DFT results

crystal & symmetry & case & method & remark & result \\
\hline
paramontroseite VO2 & - & lead on the vanadium site, 1 in 8 & HISS & doubtful: the cell isn't fully relaxed & electronic density of states near the Fermi level (within about 0.4 eV) 0.002 states/eV per atom; total spin magnetic moment of the cell 5 μB; largest atomic spin magnetic moment 0.844 μB \\
MnRhCl6 & C2 & - & r²SCAN+rVV10 & - & avg. interlayer spacing 5.721 Å \\